{"formula": "(11-20)-oriented CuPt-ordered Ga0.5Al0.5As surface", "case": "10.1 Å thick film", "xc": "MACE-MPA-0 (machine-learned potential)", "specific surface energy [J/m^2]": 0.62}
{"formula": "Zr3CN", "sg": "R-3", "case": "(0001) surface, 15.8 Å film", "xc": "DFT (PBEsol)", "specific surface energy [J/m^2]": 2.98}
{"formula": "cobalt nickel silicide CoNiSi4", "sg": "R-3m, no. 166", "case": "(11-20)-oriented surface, 7.6 Å thick film", "xc": "PET-OMat-S (machine-learned potential)", "specific surface energy [J/m^2]": 1.46}
{"formula": "indium gallium aluminum nitride InGaAlN3", "sg": "Cm, no. 8", "case": "(010)-oriented surface, 14.7 Å thick film", "xc": "DFT-LDA", "remark": "doubtful: it includes the strain energy of another functional's geometry", "specific surface energy [J/m^2]": 1.95}
{"formula": "B20 NiSi", "sg": "P213", "case": "(001) surface, 11.2 Å film", "xc": "r2SCAN+rVV10", "remark": "doubtful: it includes the strain energy of another functional's geometry", "specific surface energy [J/m^2]": 1.18}
{"formula": "In2GaAl3As6", "sg": "C2/m", "case": "(100) surface, 20.4 Å film", "xc": "r2SCAN meta-GGA", "specific surface energy [J/m^2]": 0.51}
{"formula": "indium gallium arsenide InGa5As6", "sg": "Cm, no. 8", "case": "(010)-oriented surface, 12.4 Å thick film", "xc": "PET-MAD-S 1.6+D3(BJ) (machine-learned potential)", "specific surface energy [J/m^2]": 0.80}
{"formula": "tin oxide SnO2", "sg": "P3121, no. 152", "case": "(0001)-oriented surface, 12.5 Å thick film", "xc": "DFT (PBE)", "specific surface energy [J/m^2]": 0.52}
{"formula": "(110)-oriented rock-salt BaTe surface", "sg": "Fm-3m, no. 225", "case": "12.5 Å thick film", "xc": "PET-MAD-S 1.6 (machine-learned potential)", "specific surface energy [J/m^2]": 0.59}
{"formula": "(11-20)-oriented In5NP2As2 surface", "sg": "R3m, no. 160", "case": "4.2 Å thick film", "xc": "RPBE", "remark": "doubtful: it includes the strain energy of another functional's geometry", "specific surface energy [J/m^2]": 0.26}
{"formula": "titanium silicide TiSi", "sg": "Cmmm, no. 65", "case": "(100)-oriented surface, 9.0 Å thick film", "xc": "PET-OMAD-S (machine-learned potential)", "specific surface energy [J/m^2]": 1.67}
{"formula": "platinum palladium silicide PtPdSi2", "sg": "Pmn21, no. 31", "case": "(100)-oriented surface, 7.1 Å thick film", "xc": "AM05", "remark": "doubtful: it includes the strain energy of another functional's geometry", "specific surface energy [J/m^2]": 1.64}
{"formula": "(0001)-oriented hcp Cu surface", "case": "6.2 Å thick film", "xc": "r2SCAN meta-GGA", "remark": "doubtful: it includes the strain energy of another functional's geometry", "specific surface energy [J/m^2]": 1.53, "measured": "Cu (Fm-3m): mean surface energy 1.67 J/m² (solid-vapour, used for boundary data at 1065 C)"}
{"formula": "MoSi2-type Ti2Pd", "sg": "I4/mmm", "case": "(110) surface, 8.8 Å film", "xc": "DFT-LDA", "remark": "doubtful: it includes the strain energy of another functional's geometry", "specific surface energy [J/m^2]": 2.39}
{"formula": "In2S3", "sg": "R-3c", "case": "(0001) surface, 6.0 Å film", "xc": "PBEsol+D3(BJ)", "remark": "doubtful: it includes the strain energy of another functional's geometry", "specific surface energy [J/m^2]": 0.58}
{"formula": "Ta3Ti", "sg": "Cmmm", "case": "(010) surface, 4.7 Å film", "xc": "DFT-LDA", "remark": "doubtful: it includes the strain energy of another functional's geometry", "specific surface energy [J/m^2]": 2.68}
{"formula": "TaNbRu2", "sg": "P4/mmm", "case": "(110) surface, 8.7 Å film", "xc": "r2SCAN meta-GGA", "remark": "doubtful: it includes the strain energy of another functional's geometry", "specific surface energy [J/m^2]": 2.57}
{"formula": "(100)-oriented Ga3AsP2 surface", "sg": "Cmc21, no. 36", "case": "11.6 Å thick film", "xc": "PET-OMat-S (machine-learned potential)", "specific surface energy [J/m^2]": 0.63}
{"formula": "(010)-oriented intermetallic Fe3Ni surface", "sg": "Cmmm, no. 65", "case": "5.8 Å thick film", "xc": "WC", "remark": "doubtful: it includes the strain energy of another functional's geometry", "specific surface energy [J/m^2]": 2.62}
{"formula": "(11-20)-oriented wurtzite AlSb surface", "case": "6.5 Å thick film", "xc": "MACE-MPA-0 (machine-learned potential)", "specific surface energy [J/m^2]": 0.43}
{"formula": "(11-20)-oriented CuPt-ordered In0.5Ga0.5Sb surface", "case": "9.1 Å thick film", "xc": "PET-MAD-S 1.6+D3(BJ) (machine-learned potential)", "specific surface energy [J/m^2]": 0.59}
{"formula": "(111)-oriented antifluorite K2PtBr6 surface", "case": "17.3 Å thick film", "xc": "PW91", "remark": "doubtful: it includes the strain energy of another functional's geometry", "specific surface energy [J/m^2]": 0.04}
{"formula": "(11-20)-oriented hcp Hf surface", "case": "9.6 Å thick film", "xc": "DFT (PBE)", "specific surface energy [J/m^2]": 1.84}
{"formula": "lanthanum lutetium oxide La3LuO6", "sg": "Cm, no. 8", "case": "(010)-oriented surface, 3.8 Å thick film", "xc": "r2SCAN meta-GGA", "specific surface energy [J/m^2]": 0.91}